Simulation summary

scalar-relativistic ωB97M-V predicts that an isolated pair of neutral O and Ir atoms (lowest electronic state found, relative to the separate atoms) (remark: not checked against measurements) has an interaction energy ΔE$_{int}$ at 0.5 Å of 915.2 eV, an interaction energy ΔE$_{int}$ at 0.6 Å of 495.5 eV and an interaction energy ΔE$_{int}$ at 0.7 Å of 271.0 eV. scalar-relativistic PBE0 gives a two-atom system of uncharged Ar and Pd in free space (lowest electronic state found, relative to the separated-atom limit) (remark: not checked against measurements) an interaction energy ΔE$_{int}$ at 0.6 Å of 860.5 eV, an interaction energy ΔE$_{int}$ at 0.7 Å of 517.5 eV, an interaction energy ΔE$_{int}$ at 0.8 Å of 305.1 eV, an interaction energy ΔE$_{int}$ at 0.9 Å of 183.3 eV, an interaction energy ΔE$_{int}$ at 1 Å of 113.7 eV and an interaction energy ΔE$_{int}$ at 1.1 Å of 72.60 eV. scalar-relativistic LDA gives an isolated neutral Os–Os atom pair (lowest electronic state found, relative to the separated-atom limit) (remark: not checked against measurements) an interaction energy ΔE$_{int}$ at 1 Å of 286.8 eV. scalar-relativistic MP2 gives a two-atom system of uncharged Sn and Ta in free space (lowest electronic state found, relative to the separated-atom limit) (remark: not checked against measurements) an interaction energy ΔE$_{int}$ at 0.45 Å of 5566.4 eV and an interaction energy ΔE$_{int}$ at 1 Å of 275.6 eV. scalar-relativistic MP2 predicts that an isolated pair of neutral B and Tl atoms (lowest electronic state found, relative to the separate atoms) (remark: not checked against measurements; lacks spin-orbit coupling, which matters here) has an interaction energy ΔE$_{int}$ at 1.4 Å of 8.726 eV, an interaction energy ΔE$_{int}$ at 1.5 Å of 4.786 eV, an interaction energy ΔE$_{int}$ at 1.6 Å of 2.364 eV, an interaction energy ΔE$_{int}$ at 1.8 Å of -0.202 eV and an interaction energy ΔE$_{int}$ at 2 Å of -1.113 eV. scalar-relativistic PBE0 predicts that a two-atom system of uncharged Mg and Os in free space (lowest electronic state found, relative to the separated-atom limit) (remark: not checked against measurements) has an interaction energy ΔE$_{int}$ at 0.25 Å of 8629.1 eV, an interaction energy ΔE$_{int}$ at 0.3 Å of 5490.9 eV, an interaction energy ΔE$_{int}$ at 0.35 Å of 3674.4 eV, an interaction energy ΔE$_{int}$ at 0.4 Å of 2559.7 eV, an interaction energy ΔE$_{int}$ at 0.45 Å of 1830.2 eV and an interaction energy ΔE$_{int}$ at 0.5 Å of 1326.8 eV. scalar-relativistic LDA gives a two-atom system of uncharged Sr and Nb in free space (lowest electronic state found, relative to the separated-atom limit) (remark: not checked against measurements) an interaction energy ΔE$_{int}$ at 2.2 Å of -0.387 eV, an interaction energy ΔE$_{int}$ at 2.4 Å of -1.164 eV and an interaction energy ΔE$_{int}$ at 2.6 Å of -1.522 eV. scalar-relativistic PBE0 predicts that a two-atom system of uncharged Sc and Xe in free space (lowest electronic state found, relative to the separated-atom limit) (remark: not checked against measurements) has an interaction energy ΔE$_{int}$ at 1.2 Å of 90.97 eV, an interaction energy ΔE$_{int}$ at 1.3 Å of 64.52 eV, an interaction energy ΔE$_{int}$ at 1.4 Å of 46.15 eV, an interaction energy ΔE$_{int}$ at 1.5 Å of 32.92 eV, an interaction energy ΔE$_{int}$ at 1.6 Å of 23.47 eV and an interaction energy ΔE$_{int}$ at 1.8 Å of 12.02 eV. scalar-relativistic MP2 predicts that a two-atom system of uncharged F and Hg in free space (lowest electronic state found, relative to the separated-atom limit) (remark: not checked against measurements) has an interaction energy ΔE$_{int}$ at 2 Å of -1.389 eV. scalar-relativistic PBE0 gives a two-atom system of uncharged Mn and Rh in free space (lowest electronic state found, relative to the separated-atom limit) (remark: not checked against measurements) an interaction energy ΔE$_{int}$ at 0.25 Å of 11401.4 eV, an interaction energy ΔE$_{int}$ at 0.3 Å of 7355.7 eV, an interaction energy ΔE$_{int}$ at 0.35 Å of 4933.5 eV, an interaction energy ΔE$_{int}$ at 0.4 Å of 3436.9 eV, an interaction energy ΔE$_{int}$ at 0.45 Å of 2457.6 eV and an interaction energy ΔE$_{int}$ at 0.5 Å of 1804.5 eV. scalar-relativistic LDA gives a two-atom system of uncharged W and Re in free space (lowest electronic state found, relative to the separated-atom limit) (remark: not checked against measurements; lacks spin-orbit coupling, which matters here) an interaction energy ΔE$_{int}$ at 1.1 Å of 155.8 eV, an interaction energy ΔE$_{int}$ at 1.2 Å of 90.42 eV, an interaction energy ΔE$_{int}$ at 1.3 Å of 50.56 eV, an interaction energy ΔE$_{int}$ at 1.4 Å of 26.16 eV, an interaction energy ΔE$_{int}$ at 1.5 Å of 11.36 eV and an interaction energy ΔE$_{int}$ at 1.6 Å of 2.554 eV. scalar-relativistic MP2 gives a two-atom system of uncharged N and Ar in free space (lowest electronic state found, relative to the separated-atom limit) (remark: not checked against measurements) an interaction energy ΔE$_{int}$ at 1.4 Å of 5.542 eV, an interaction energy ΔE$_{int}$ at 1.5 Å of 4.477 eV, an interaction energy ΔE$_{int}$ at 1.6 Å of 3.864 eV, an interaction energy ΔE$_{int}$ at 1.8 Å of 3.243 eV, an interaction energy ΔE$_{int}$ at 2 Å of 1.735 eV and an interaction energy ΔE$_{int}$ at 2.2 Å of 0.879 eV. scalar-relativistic LDA gives a two-atom system of uncharged Cu and Mo in free space (lowest electronic state found, relative to the separated-atom limit) (remark: not checked against measurements) an interaction energy ΔE$_{int}$ at 1.3 Å of 27.24 eV, an interaction energy ΔE$_{int}$ at 1.4 Å of 16.49 eV, an interaction energy ΔE$_{int}$ at 1.5 Å of 9.501 eV, an interaction energy ΔE$_{int}$ at 1.6 Å of 5.012 eV, an interaction energy ΔE$_{int}$ at 1.8 Å of 0.249 eV and an interaction energy ΔE$_{int}$ at 2 Å of -1.671 eV. scalar-relativistic ωB97M-V predicts that a two-atom system of uncharged Ne and Sc in free space (lowest electronic state found, relative to the separated-atom limit) (remark: not checked against measurements) has an interaction energy ΔE$_{int}$ at 2.6 Å of 0.209 eV, an interaction energy ΔE$_{int}$ at 2.8 Å of 0.136 eV, an interaction energy ΔE$_{int}$ at 3 Å of 0.083 eV and an interaction energy ΔE$_{int}$ at 3.25 Å of 0.039 eV. scalar-relativistic LDA gives an isolated pair of neutral B and Zr atoms (lowest electronic state found, relative to the separate atoms) (remark: not checked against measurements) an interaction energy ΔE$_{int}$ at 1.5 Å of -1.165 eV, an interaction energy ΔE$_{int}$ at 1.6 Å of -2.548 eV and an interaction energy ΔE$_{int}$ at 1.8 Å of -3.684 eV. scalar-relativistic ωB97M-V predicts that a two-atom system of uncharged Cu and Sb in free space (lowest electronic state found, relative to the separated-atom limit) (remark: not checked against measurements) has an interaction energy ΔE$_{int}$ at 0.3 Å of 9119.7 eV, an interaction energy ΔE$_{int}$ at 0.35 Å of 6122.1 eV, an interaction energy ΔE$_{int}$ at 0.4 Å of 4292.2 eV, an interaction energy ΔE$_{int}$ at 0.45 Å of 3069.9 eV, an interaction energy ΔE$_{int}$ at 0.5 Å of 2184.5 eV and an interaction energy ΔE$_{int}$ at 0.6 Å of 1172.0 eV.